Relaxed structures from a DFT study of these cases:
- a 2-atom Mg cluster on Ru(0001)
- a single Mg adatom on Ru(0001)
- a 3-atom Mg cluster on Ru(0001)
- a 4-atom Mg cluster on Ru(0001)
- a 5-atom Mg cluster on Ru(0001)
- a 6-atom Mg cluster on Ru(0001)

They can include metastable forms and reference structures, such as a clean host or a free molecule. Learned potentials proposed many of the starting structures, and made any amorphous part.

A slab (Mg3Ru64), relaxed in r2SCAN+rVV10 with the first 32 atoms held:
67
Lattice="10.7864 0 0 5.3932 9.3413 0 0 0 24.9" pbc="T T F"
Ru 0 0 2
Ru 2.697 0 2
Ru 5.393 0 2
Ru 8.09 0 2
Ru 1.348 2.335 2
Ru 4.045 2.335 2
Ru 6.742 2.335 2
Ru 9.438 2.335 2
Ru 2.697 4.671 2
Ru 5.393 4.671 2
Ru 8.09 4.671 2
Ru 10.786 4.671 2
Ru 4.045 7.006 2
Ru 6.742 7.006 2
Ru 9.438 7.006 2
Ru 12.135 7.006 2
Ru 2.697 1.557 4.127
Ru 5.393 1.557 4.127
Ru 8.09 1.557 4.127
Ru 10.786 1.557 4.127
Ru 4.045 3.892 4.127
Ru 6.742 3.892 4.127
Ru 9.438 3.892 4.127
Ru 12.135 3.892 4.127
Ru 5.393 6.228 4.127
Ru 8.09 6.228 4.127
Ru 10.786 6.228 4.127
Ru 13.483 6.228 4.127
Ru 6.742 8.563 4.127
Ru 9.438 8.563 4.127
Ru 12.135 8.563 4.127
Ru 14.831 8.563 4.127
Ru 2.699 0.003 6.237
Ru 5.394 0.001 6.233
Ru 8.087 0.003 6.247
Ru 1.358 2.34 6.235
Ru 6.743 2.332 6.246
Ru 9.428 2.33 6.235
Ru 5.386 4.675 6.247
Ru 10.795 4.677 6.235
Ru 4.045 6.998 6.247
Ru 6.736 7.003 6.241
Ru 9.441 7.007 6.237
Ru 4.046 2.339 6.262
Ru 8.088 4.672 6.252
Ru 13.481 4.669 6.251
Ru 12.138 7.006 6.262
Ru 5.393 9.339 6.252
Ru 2.695 1.558 8.314
Ru 5.394 1.555 8.303
Ru 8.096 1.564 8.319
Ru 10.786 1.626 8.297
Ru 4.048 3.897 8.309
Ru 6.683 3.857 8.302
Ru 9.497 3.857 8.298
Ru 12.124 3.886 8.308
Ru 5.377 6.22 8.315
Ru 8.094 6.232 8.346
Ru 10.786 6.227 8.314
Ru 13.489 6.228 8.309
Ru 14.774 8.527 8.302
Ru 6.746 8.565 8.345
Ru 9.479 8.586 8.291
Ru 12.132 8.563 8.303
Mg 10.687 0.04 10.436
Mg 8.072 4.565 10.433
Mg 8.192 7.845 10.484

A slab (Mg3Ru64), relaxed in r2SCAN+rVV10 with the first 32 atoms held:
67
Lattice="10.7864 0 0 5.3932 9.3413 0 0 0 24.9" pbc="T T F"
Ru 0 0 2
Ru 2.697 0 2
Ru 5.393 0 2
Ru 8.09 0 2
Ru 1.348 2.335 2
Ru 4.045 2.335 2
Ru 6.742 2.335 2
Ru 9.438 2.335 2
Ru 2.697 4.671 2
Ru 5.393 4.671 2
Ru 8.09 4.671 2
Ru 10.786 4.671 2
Ru 4.045 7.006 2
Ru 6.742 7.006 2
Ru 9.438 7.006 2
Ru 12.135 7.006 2
Ru 2.697 1.557 4.127
Ru 5.393 1.557 4.127
Ru 8.09 1.557 4.127
Ru 10.786 1.557 4.127
Ru 4.045 3.892 4.127
Ru 6.742 3.892 4.127
Ru 9.438 3.892 4.127
Ru 12.135 3.892 4.127
Ru 5.393 6.228 4.127
Ru 8.09 6.228 4.127
Ru 10.786 6.228 4.127
Ru 13.483 6.228 4.127
Ru 6.742 8.563 4.127
Ru 9.438 8.563 4.127
Ru 12.135 8.563 4.127
Ru 14.831 8.563 4.127
Ru 5.391 0.001 6.24
Ru 8.1 0.002 6.233
Ru 4.049 2.333 6.232
Ru 6.747 2.341 6.237
Ru 9.437 2.335 6.249
Ru 12.128 2.33 6.225
Ru 5.394 4.678 6.249
Ru 10.78 4.666 6.221
Ru 12.134 7.01 6.231
Ru 2.7 4.673 6.257
Ru 8.087 4.671 6.255
Ru 4.05 7.003 6.252
Ru 6.741 7.006 6.265
Ru 9.43 7.008 6.256
Ru 5.394 9.338 6.257
Ru 8.09 9.335 6.263
Ru 2.648 1.589 8.298
Ru 5.432 1.583 8.303
Ru 8.082 1.553 8.295
Ru 10.791 1.561 8.3
Ru 4.099 3.852 8.332
Ru 6.729 3.893 8.305
Ru 9.446 3.894 8.299
Ru 12.07 3.853 8.289
Ru 5.386 6.226 8.319
Ru 8.089 6.221 8.316
Ru 10.775 6.166 8.29
Ru 13.471 6.298 8.339
Ru 6.741 8.565 8.321
Ru 12.18 8.599 8.294
Ru 14.83 8.554 8.305
Ru 9.432 8.538 8.371
Mg 13.449 4.658 10.427
Mg 3.903 0.913 10.469
Mg 11.031 7.549 10.468

A slab (Mg3Ru64), relaxed in r2SCAN+rVV10 with the first 32 atoms held:
67
Lattice="10.7864 0 0 5.3932 9.3413 0 0 0 24.9" pbc="T T F"
Ru 0 0 2
Ru 2.697 0 2
Ru 5.393 0 2
Ru 8.09 0 2
Ru 1.348 2.335 2
Ru 4.045 2.335 2
Ru 6.742 2.335 2
Ru 9.438 2.335 2
Ru 2.697 4.671 2
Ru 5.393 4.671 2
Ru 8.09 4.671 2
Ru 10.786 4.671 2
Ru 4.045 7.006 2
Ru 6.742 7.006 2
Ru 9.438 7.006 2
Ru 12.135 7.006 2
Ru 2.697 1.557 4.127
Ru 5.393 1.557 4.127
Ru 8.09 1.557 4.127
Ru 10.786 1.557 4.127
Ru 4.045 3.892 4.127
Ru 6.742 3.892 4.127
Ru 9.438 3.892 4.127
Ru 12.135 3.892 4.127
Ru 5.393 6.228 4.127
Ru 8.09 6.228 4.127
Ru 10.786 6.228 4.127
Ru 13.483 6.228 4.127
Ru 6.742 8.563 4.127
Ru 9.438 8.563 4.127
Ru 12.135 8.563 4.127
Ru 14.831 8.563 4.127
Ru 8.095 0.002 6.249
Ru 1.352 2.337 6.244
Ru 6.734 2.339 6.232
Ru 2.692 4.656 6.232
Ru 5.391 4.669 6.248
Ru 8.094 4.663 6.234
Ru 4.049 7.007 6.223
Ru 6.741 7.011 6.238
Ru 12.134 7.009 6.249
Ru 10.786 9.339 6.229
Ru 2.69 0 6.257
Ru 10.785 0 6.264
Ru 4.045 2.334 6.251
Ru 9.44 2.337 6.256
Ru 10.786 4.673 6.252
Ru 9.438 7.008 6.258
Ru 5.398 1.539 8.298
Ru 2.699 1.554 8.306
Ru 8.036 1.604 8.307
Ru 10.829 1.585 8.314
Ru 4.038 3.9 8.301
Ru 6.753 3.894 8.3
Ru 9.437 3.886 8.32
Ru 12.134 3.894 8.307
Ru 5.399 6.239 8.299
Ru 8.03 6.187 8.294
Ru 13.546 6.172 8.274
Ru 14.825 8.496 8.334
Ru 6.737 8.559 8.328
Ru 9.437 8.631 8.311
Ru 12.131 8.639 8.321
Ru 10.805 6.2 8.366
Mg 9.408 0.773 10.434
Mg 9.264 6.969 10.444
Mg 12.466 7.029 10.447

A slab (Mg3Ru64), relaxed in r2SCAN+rVV10 with the first 32 atoms held:
67
Lattice="10.7864 0 0 5.3932 9.3413 0 0 0 24.9" pbc="T T F"
Ru 0 0 2
Ru 2.697 0 2
Ru 5.393 0 2
Ru 8.09 0 2
Ru 1.348 2.335 2
Ru 4.045 2.335 2
Ru 6.742 2.335 2
Ru 9.438 2.335 2
Ru 2.697 4.671 2
Ru 5.393 4.671 2
Ru 8.09 4.671 2
Ru 10.786 4.671 2
Ru 4.045 7.006 2
Ru 6.742 7.006 2
Ru 9.438 7.006 2
Ru 12.135 7.006 2
Ru 2.697 1.557 4.127
Ru 5.393 1.557 4.127
Ru 8.09 1.557 4.127
Ru 10.786 1.557 4.127
Ru 4.045 3.892 4.127
Ru 6.742 3.892 4.127
Ru 9.438 3.892 4.127
Ru 12.135 3.892 4.127
Ru 5.393 6.228 4.127
Ru 8.09 6.228 4.127
Ru 10.786 6.228 4.127
Ru 13.483 6.228 4.127
Ru 6.742 8.563 4.127
Ru 9.438 8.563 4.127
Ru 12.135 8.563 4.127
Ru 14.831 8.563 4.127
Ru 5.397 0.001 6.215
Ru 8.09 0.004 6.245
Ru 10.777 0.011 6.224
Ru 1.354 2.332 6.239
Ru 6.752 2.349 6.239
Ru 4.054 7.007 6.229
Ru 12.13 7.005 6.234
Ru 2.698 -0.001 6.253
Ru 4.039 2.333 6.256
Ru 9.439 2.34 6.255
Ru 5.391 4.669 6.253
Ru 8.091 4.673 6.259
Ru 10.784 4.675 6.258
Ru 13.48 4.668 6.255
Ru 6.746 6.997 6.251
Ru 9.433 7 6.263
Ru 5.475 1.528 8.276
Ru 8.08 1.557 8.303
Ru 10.797 1.565 8.302
Ru 6.737 3.891 8.313
Ru 9.443 3.895 8.31
Ru 12.08 3.855 8.312
Ru 5.395 6.23 8.314
Ru 8.088 6.228 8.333
Ru 10.793 6.229 8.321
Ru 13.488 6.301 8.287
Ru 6.649 8.564 8.287
Ru 9.517 8.571 8.311
Ru 12.129 8.557 8.296
Ru 14.833 8.553 8.297
Ru 2.636 1.514 8.353
Ru 4.069 3.9 8.365
Mg 13.408 4.876 10.447
Mg 8.031 8.372 10.447
Mg 4.229 2.144 10.459

A slab (Mg3Ru64), relaxed in r2SCAN+rVV10 with the first 32 atoms held:
67
Lattice="10.7864 0 0 5.3932 9.3413 0 0 0 24.9" pbc="T T F"
Ru 0 0 2
Ru 2.697 0 2
Ru 5.393 0 2
Ru 8.09 0 2
Ru 1.348 2.335 2
Ru 4.045 2.335 2
Ru 6.742 2.335 2
Ru 9.438 2.335 2
Ru 2.697 4.671 2
Ru 5.393 4.671 2
Ru 8.09 4.671 2
Ru 10.786 4.671 2
Ru 4.045 7.006 2
Ru 6.742 7.006 2
Ru 9.438 7.006 2
Ru 12.135 7.006 2
Ru 2.697 1.557 4.127
Ru 5.393 1.557 4.127
Ru 8.09 1.557 4.127
Ru 10.786 1.557 4.127
Ru 4.045 3.892 4.127
Ru 6.742 3.892 4.127
Ru 9.438 3.892 4.127
Ru 12.135 3.892 4.127
Ru 5.393 6.228 4.127
Ru 8.09 6.228 4.127
Ru 10.786 6.228 4.127
Ru 13.483 6.228 4.127
Ru 6.742 8.563 4.127
Ru 9.438 8.563 4.127
Ru 12.135 8.563 4.127
Ru 14.831 8.563 4.127
Ru 5.393 0.004 6.25
Ru 8.09 0.004 6.25
Ru 1.348 2.328 6.236
Ru 4.048 2.333 6.25
Ru 6.742 2.335 6.25
Ru 9.435 2.333 6.25
Ru 2.698 4.67 6.242
Ru 5.397 4.67 6.25
Ru 8.087 4.67 6.25
Ru 10.786 4.67 6.242
Ru 4.051 7.01 6.236
Ru 9.432 7.01 6.237
Ru 12.134 7.007 6.242
Ru 2.695 -0.001 6.255
Ru 6.742 7.008 6.255
Ru 5.395 9.34 6.255
Ru 2.697 1.563 8.308
Ru 5.393 1.557 8.309
Ru 8.091 1.556 8.309
Ru 10.787 1.563 8.308
Ru 12.135 3.848 8.307
Ru 4.034 3.899 8.315
Ru 6.742 3.893 8.309
Ru 9.449 3.899 8.315
Ru 5.389 6.225 8.307
Ru 8.095 6.225 8.308
Ru 10.748 6.249 8.308
Ru 13.522 6.25 8.307
Ru 6.742 8.563 8.312
Ru 9.443 8.56 8.308
Ru 12.135 8.55 8.315
Ru 14.827 8.56 8.307
Mg 12.14 5.449 10.487
Mg 12.093 5.579 13.457
Mg 12.009 5.722 16.676

A slab (Mg3Ru64), relaxed in RPBE with the first 32 atoms held:
67
Lattice="10.9376 0 0 5.4688 9.4723 0 0 0 25.2491" pbc="T T F"
Ru 0 0 2.028
Ru 2.735 0 2.028
Ru 5.469 0 2.028
Ru 8.203 0 2.028
Ru 1.367 2.368 2.028
Ru 4.102 2.368 2.028
Ru 6.837 2.368 2.028
Ru 9.57 2.368 2.028
Ru 2.735 4.737 2.028
Ru 5.469 4.737 2.028
Ru 8.203 4.737 2.028
Ru 10.937 4.737 2.028
Ru 4.102 7.104 2.028
Ru 6.836 7.104 2.028
Ru 9.57 7.104 2.028
Ru 12.305 7.104 2.028
Ru 2.735 1.579 4.185
Ru 5.469 1.579 4.185
Ru 8.203 1.579 4.185
Ru 10.937 1.579 4.185
Ru 4.102 3.947 4.185
Ru 6.836 3.947 4.185
Ru 9.57 3.947 4.185
Ru 12.305 3.947 4.185
Ru 5.469 6.315 4.185
Ru 8.203 6.315 4.185
Ru 10.937 6.315 4.185
Ru 13.672 6.315 4.185
Ru 6.837 8.683 4.185
Ru 9.57 8.683 4.185
Ru 12.305 8.683 4.185
Ru 15.039 8.683 4.185
Ru 2.737 0.001 6.338
Ru 5.468 0.004 6.35
Ru 8.198 0.002 6.338
Ru 10.936 0 6.332
Ru 1.374 2.366 6.322
Ru 4.104 2.365 6.35
Ru 6.831 2.365 6.35
Ru 9.561 2.366 6.322
Ru 2.738 4.729 6.322
Ru 5.468 4.731 6.338
Ru 8.197 4.729 6.322
Ru 10.937 4.736 6.329
Ru 6.835 7.103 6.332
Ru 9.572 7.111 6.322
Ru 12.301 7.111 6.322
Ru 15.037 7.103 6.332
Ru 2.721 1.583 8.427
Ru 5.468 1.578 8.421
Ru 8.215 1.583 8.427
Ru 10.937 1.64 8.403
Ru 9.559 3.941 8.414
Ru 12.314 3.941 8.414
Ru 4.091 3.954 8.427
Ru 6.845 3.955 8.427
Ru 8.256 6.283 8.403
Ru 10.937 6.326 8.414
Ru 13.617 6.283 8.403
Ru 9.567 8.669 8.427
Ru 12.306 8.669 8.427
Ru 5.468 6.275 8.454
Ru 6.869 8.703 8.454
Ru 15.004 8.702 8.454
Mg 10.935 0.249 10.657
Mg 7.051 6.981 10.657
Mg 14.822 6.979 10.657

A slab (Mg3Ru64), relaxed in PBEsol with the first 32 atoms held:
67
Lattice="10.7644 0 0 5.3822 9.3222 0 0 0 24.8492" pbc="T T F"
Ru 0 0 1.996
Ru 2.692 0 1.996
Ru 5.382 0 1.996
Ru 8.073 0 1.996
Ru 1.345 2.33 1.996
Ru 4.037 2.33 1.996
Ru 6.728 2.33 1.996
Ru 9.419 2.33 1.996
Ru 2.692 4.662 1.996
Ru 5.382 4.662 1.996
Ru 8.073 4.662 1.996
Ru 10.764 4.662 1.996
Ru 4.037 6.992 1.996
Ru 6.728 6.992 1.996
Ru 9.419 6.992 1.996
Ru 12.11 6.992 1.996
Ru 2.692 1.554 4.119
Ru 5.382 1.554 4.119
Ru 8.073 1.554 4.119
Ru 10.764 1.554 4.119
Ru 4.037 3.884 4.119
Ru 6.728 3.884 4.119
Ru 9.419 3.884 4.119
Ru 12.11 3.884 4.119
Ru 5.382 6.215 4.119
Ru 8.073 6.215 4.119
Ru 10.764 6.215 4.119
Ru 13.456 6.215 4.119
Ru 6.728 8.546 4.119
Ru 9.419 8.546 4.119
Ru 12.11 8.546 4.119
Ru 14.801 8.546 4.119
Ru 0.003 0.001 6.233
Ru 2.697 0.004 6.241
Ru 5.385 0.007 6.249
Ru 8.073 0.004 6.24
Ru 1.356 2.33 6.222
Ru 4.044 2.33 6.249
Ru 6.725 2.329 6.249
Ru 9.413 2.33 6.222
Ru 2.699 4.657 6.222
Ru 5.385 4.659 6.24
Ru 8.07 4.657 6.222
Ru 10.766 4.663 6.231
Ru 4.04 6.994 6.233
Ru 6.73 6.994 6.233
Ru 9.423 7.001 6.222
Ru 12.11 7.001 6.222
Ru 2.681 1.559 8.299
Ru 5.384 1.555 8.294
Ru 8.087 1.559 8.299
Ru 10.766 1.619 8.272
Ru 4.029 3.895 8.299
Ru 6.739 3.894 8.299
Ru 9.412 3.881 8.287
Ru 12.121 3.881 8.287
Ru 5.385 6.176 8.327
Ru 8.13 6.184 8.272
Ru 10.767 6.227 8.287
Ru 13.402 6.184 8.271
Ru 9.418 8.534 8.299
Ru 12.115 8.534 8.299
Ru 6.764 8.567 8.327
Ru 14.768 8.567 8.327
Mg 10.764 0.258 10.48
Mg 6.952 6.867 10.48
Mg 14.581 6.864 10.479

A slab (Mg3Ru64), relaxed in RPBE with the first 32 atoms held:
67
Lattice="10.9376 0 0 5.4688 9.4723 0 0 0 25.2491" pbc="T T F"
Ru 0 0 2.028
Ru 2.735 0 2.028
Ru 5.469 0 2.028
Ru 8.203 0 2.028
Ru 1.367 2.368 2.028
Ru 4.102 2.368 2.028
Ru 6.837 2.368 2.028
Ru 9.57 2.368 2.028
Ru 2.735 4.737 2.028
Ru 5.469 4.737 2.028
Ru 8.203 4.737 2.028
Ru 10.937 4.737 2.028
Ru 4.102 7.104 2.028
Ru 6.836 7.104 2.028
Ru 9.57 7.104 2.028
Ru 12.305 7.104 2.028
Ru 2.735 1.579 4.185
Ru 5.469 1.579 4.185
Ru 8.203 1.579 4.185
Ru 10.937 1.579 4.185
Ru 4.102 3.947 4.185
Ru 6.836 3.947 4.185
Ru 9.57 3.947 4.185
Ru 12.305 3.947 4.185
Ru 5.469 6.315 4.185
Ru 8.203 6.315 4.185
Ru 10.937 6.315 4.185
Ru 13.672 6.315 4.185
Ru 6.837 8.683 4.185
Ru 9.57 8.683 4.185
Ru 12.305 8.683 4.185
Ru 15.039 8.683 4.185
Ru 5.468 0.003 6.336
Ru 8.204 0.003 6.336
Ru 1.367 2.361 6.325
Ru 4.104 2.366 6.336
Ru 6.836 2.368 6.337
Ru 9.568 2.366 6.336
Ru 2.736 4.735 6.328
Ru 5.472 4.735 6.336
Ru 8.2 4.735 6.336
Ru 10.936 4.735 6.328
Ru 4.107 7.108 6.325
Ru 6.836 7.107 6.342
Ru 9.565 7.108 6.326
Ru 12.305 7.106 6.328
Ru 5.471 9.471 6.342
Ru 8.201 9.471 6.342
Ru 2.735 1.585 8.42
Ru 5.468 1.578 8.421
Ru 8.204 1.578 8.421
Ru 10.937 1.585 8.42
Ru 6.836 3.949 8.421
Ru 12.305 3.905 8.423
Ru 4.091 3.953 8.427
Ru 9.581 3.953 8.427
Ru 5.464 6.311 8.42
Ru 8.208 6.311 8.42
Ru 10.901 6.336 8.423
Ru 13.709 6.336 8.423
Ru 6.836 8.683 8.424
Ru 9.576 8.68 8.421
Ru 12.305 8.672 8.427
Ru 15.034 8.68 8.42
Mg 12.309 5.525 10.657
Mg 12.251 5.649 13.701
Mg 12.161 5.849 16.997

A slab (Mg3Ru64), relaxed in PBEsol with the first 32 atoms held:
67
Lattice="10.7644 0 0 5.3822 9.3222 0 0 0 24.8492" pbc="T T F"
Ru 0 0 1.996
Ru 2.692 0 1.996
Ru 5.382 0 1.996
Ru 8.073 0 1.996
Ru 1.345 2.33 1.996
Ru 4.037 2.33 1.996
Ru 6.728 2.33 1.996
Ru 9.419 2.33 1.996
Ru 2.692 4.662 1.996
Ru 5.382 4.662 1.996
Ru 8.073 4.662 1.996
Ru 10.764 4.662 1.996
Ru 4.037 6.992 1.996
Ru 6.728 6.992 1.996
Ru 9.419 6.992 1.996
Ru 12.11 6.992 1.996
Ru 2.692 1.554 4.119
Ru 5.382 1.554 4.119
Ru 8.073 1.554 4.119
Ru 10.764 1.554 4.119
Ru 4.037 3.884 4.119
Ru 6.728 3.884 4.119
Ru 9.419 3.884 4.119
Ru 12.11 3.884 4.119
Ru 5.382 6.215 4.119
Ru 8.073 6.215 4.119
Ru 10.764 6.215 4.119
Ru 13.456 6.215 4.119
Ru 6.728 8.546 4.119
Ru 9.419 8.546 4.119
Ru 12.11 8.546 4.119
Ru 14.801 8.546 4.119
Ru 2.689 -0.001 6.243
Ru 5.382 0.004 6.237
Ru 8.074 0.004 6.237
Ru 1.346 2.324 6.224
Ru 4.04 2.328 6.238
Ru 6.728 2.33 6.237
Ru 9.416 2.328 6.237
Ru 2.692 4.661 6.229
Ru 5.386 4.66 6.237
Ru 8.07 4.66 6.237
Ru 10.764 4.661 6.229
Ru 4.043 6.995 6.224
Ru 6.728 6.994 6.242
Ru 9.413 6.995 6.224
Ru 12.11 6.993 6.23
Ru 5.384 9.321 6.242
Ru 2.692 1.56 8.293
Ru 5.382 1.553 8.294
Ru 8.074 1.553 8.294
Ru 10.765 1.56 8.293
Ru 12.11 3.841 8.292
Ru 4.026 3.891 8.3
Ru 6.728 3.886 8.294
Ru 9.43 3.891 8.3
Ru 5.378 6.212 8.293
Ru 8.078 6.212 8.293
Ru 10.726 6.237 8.293
Ru 13.495 6.237 8.293
Ru 6.728 8.546 8.297
Ru 9.424 8.543 8.293
Ru 12.11 8.533 8.3
Ru 14.796 8.543 8.293
Mg 12.115 5.438 10.467
Mg 12.068 5.568 13.431
Mg 11.985 5.711 16.644

A slab (Mg4Ru64), relaxed in r2SCAN+rVV10 with the first 32 atoms held:
68
Lattice="10.7864 0 0 5.3932 9.3413 0 0 0 24.9" pbc="T T F"
Ru 0 0 2
Ru 2.697 0 2
Ru 5.393 0 2
Ru 8.09 0 2
Ru 1.348 2.335 2
Ru 4.045 2.335 2
Ru 6.742 2.335 2
Ru 9.438 2.335 2
Ru 2.697 4.671 2
Ru 5.393 4.671 2
Ru 8.09 4.671 2
Ru 10.786 4.671 2
Ru 4.045 7.006 2
Ru 6.742 7.006 2
Ru 9.438 7.006 2
Ru 12.135 7.006 2
Ru 2.697 1.557 4.127
Ru 5.393 1.557 4.127
Ru 8.09 1.557 4.127
Ru 10.786 1.557 4.127
Ru 4.045 3.892 4.127
Ru 6.742 3.892 4.127
Ru 9.438 3.892 4.127
Ru 12.135 3.892 4.127
Ru 5.393 6.228 4.127
Ru 8.09 6.228 4.127
Ru 10.786 6.228 4.127
Ru 13.483 6.228 4.127
Ru 6.742 8.563 4.127
Ru 9.438 8.563 4.127
Ru 12.135 8.563 4.127
Ru 14.831 8.563 4.127
Ru 2.697 -0.001 6.249
Ru 5.396 0.003 6.239
Ru 8.095 -0.001 6.249
Ru 4.039 2.336 6.23
Ru 6.753 2.336 6.229
Ru 2.701 4.678 6.217
Ru 5.396 4.674 6.245
Ru 8.091 4.678 6.217
Ru 6.745 7.016 6.25
Ru 14.833 7.016 6.25
Ru 0.002 0.001 6.264
Ru 9.448 2.329 6.251
Ru 12.13 2.329 6.25
Ru 10.789 4.67 6.253
Ru 9.445 7.005 6.258
Ru 12.134 7.005 6.258
Ru 2.707 1.562 8.311
Ru 5.396 1.632 8.271
Ru 8.085 1.562 8.311
Ru 10.789 1.571 8.321
Ru 4.033 3.89 8.299
Ru 6.758 3.89 8.298
Ru 9.37 3.874 8.299
Ru 12.208 3.873 8.298
Ru 5.396 6.232 8.306
Ru 8.045 6.194 8.301
Ru 13.532 6.194 8.301
Ru 6.75 8.555 8.318
Ru 9.42 8.585 8.342
Ru 12.156 8.586 8.342
Ru 14.826 8.555 8.319
Ru 10.789 6.201 8.367
Mg 5.388 0.345 10.499
Mg 10.793 4.262 10.483
Mg 9.203 7.028 10.542
Mg 12.375 7.034 10.543

A slab (Mg4Ru64), relaxed in r2SCAN+rVV10 with the first 32 atoms held:
68
Lattice="10.7864 0 0 5.3932 9.3413 0 0 0 24.9" pbc="T T F"
Ru 0 0 2
Ru 2.697 0 2
Ru 5.393 0 2
Ru 8.09 0 2
Ru 1.348 2.335 2
Ru 4.045 2.335 2
Ru 6.742 2.335 2
Ru 9.438 2.335 2
Ru 2.697 4.671 2
Ru 5.393 4.671 2
Ru 8.09 4.671 2
Ru 10.786 4.671 2
Ru 4.045 7.006 2
Ru 6.742 7.006 2
Ru 9.438 7.006 2
Ru 12.135 7.006 2
Ru 2.697 1.557 4.127
Ru 5.393 1.557 4.127
Ru 8.09 1.557 4.127
Ru 10.786 1.557 4.127
Ru 4.045 3.892 4.127
Ru 6.742 3.892 4.127
Ru 9.438 3.892 4.127
Ru 12.135 3.892 4.127
Ru 5.393 6.228 4.127
Ru 8.09 6.228 4.127
Ru 10.786 6.228 4.127
Ru 13.483 6.228 4.127
Ru 6.742 8.563 4.127
Ru 9.438 8.563 4.127
Ru 12.135 8.563 4.127
Ru 14.831 8.563 4.127
Ru 8.09 0.001 6.234
Ru 1.355 2.337 6.234
Ru 4.038 2.337 6.234
Ru 6.746 2.331 6.241
Ru 9.434 2.332 6.241
Ru 2.696 4.672 6.243
Ru 5.389 4.666 6.243
Ru 10.79 4.666 6.243
Ru 4.046 7.006 6.249
Ru 6.747 7.01 6.241
Ru 9.432 7.01 6.24
Ru 12.134 7.006 6.248
Ru 5.397 9.34 6.246
Ru 10.783 9.34 6.246
Ru 2.696 0.001 6.265
Ru 8.09 4.676 6.251
Ru 2.697 1.556 8.299
Ru 5.356 1.588 8.285
Ru 10.824 1.588 8.284
Ru 4.052 3.897 8.305
Ru 6.733 3.891 8.312
Ru 9.448 3.891 8.312
Ru 12.127 3.898 8.305
Ru 5.451 6.189 8.291
Ru 8.09 6.235 8.312
Ru 10.727 6.189 8.29
Ru 13.483 6.2 8.348
Ru 6.738 8.557 8.323
Ru 9.442 8.556 8.323
Ru 12.116 8.573 8.326
Ru 14.85 8.574 8.326
Ru 8.089 1.581 8.354
Mg 6.546 0.854 10.513
Mg 9.634 0.86 10.512
Mg 4.24 6.95 10.494
Mg 11.935 6.945 10.493

A slab (Mg4Ru64, net moment 1.1 μB), relaxed in r2SCAN+rVV10 with the first 32 atoms held:
68
Lattice="10.7864 0 0 5.3932 9.3413 0 0 0 24.9" pbc="T T F"
Ru 0 0 2
Ru 2.697 0 2
Ru 5.393 0 2
Ru 8.09 0 2
Ru 1.348 2.335 2
Ru 4.045 2.335 2
Ru 6.742 2.335 2
Ru 9.438 2.335 2
Ru 2.697 4.671 2
Ru 5.393 4.671 2
Ru 8.09 4.671 2
Ru 10.786 4.671 2
Ru 4.045 7.006 2
Ru 6.742 7.006 2
Ru 9.438 7.006 2
Ru 12.135 7.006 2
Ru 2.697 1.557 4.127
Ru 5.393 1.557 4.127
Ru 8.09 1.557 4.127
Ru 10.786 1.557 4.127
Ru 4.045 3.892 4.127
Ru 6.742 3.892 4.127
Ru 9.438 3.892 4.127
Ru 12.135 3.892 4.127
Ru 5.393 6.228 4.127
Ru 8.09 6.228 4.127
Ru 10.786 6.228 4.127
Ru 13.483 6.228 4.127
Ru 6.742 8.563 4.127
Ru 9.438 8.563 4.127
Ru 12.135 8.563 4.127
Ru 14.831 8.563 4.127
Ru 2.696 0.008 6.234
Ru 10.787 0.008 6.234
Ru 4.037 2.34 6.248
Ru 9.445 2.34 6.248
Ru 5.386 4.667 6.233
Ru 8.097 4.667 6.234
Ru 6.741 7.006 6.242
Ru 9.445 7.002 6.233
Ru 12.135 6.998 6.248
Ru 14.824 7.001 6.233
Ru 5.394 0.001 6.253
Ru 8.089 0.001 6.253
Ru 6.742 2.334 6.253
Ru 12.135 2.338 6.264
Ru 10.788 4.669 6.263
Ru 13.481 4.669 6.263
Ru 2.698 1.546 8.313
Ru 10.785 1.547 8.314
Ru 5.362 1.576 8.346
Ru 8.121 1.575 8.347
Ru 4.055 3.896 8.313
Ru 9.428 3.896 8.314
Ru 12.135 3.892 8.307
Ru 6.741 3.965 8.284
Ru 5.383 6.221 8.3
Ru 8.101 6.221 8.301
Ru 10.778 6.234 8.313
Ru 13.491 6.234 8.314
Ru 9.376 8.526 8.285
Ru 12.134 8.527 8.346
Ru 14.894 8.526 8.285
Ru 6.742 8.576 8.301
Mg 6.744 2.661 10.51
Mg 10.507 9.185 10.509
Mg 13.761 9.182 10.509
Mg 6.74 0.786 12.918
